Simulation summary

| compound | space group | case | theory | electronic density of states near the Fermi level (within about 0.4 eV) [states/eV per atom] | net μ_spin per cell [μ_B] | largest local spin magnetic moment μ_spin [μ_B] |
|---|---|---|---|---|---|---|
| MnRu4FeGa2 | P4/mmm | Zn substituting for Ga (site 1 of 2), 1 in 8 | r2SCAN+rVV10 | 0.604 | 20.79 | 3.015 |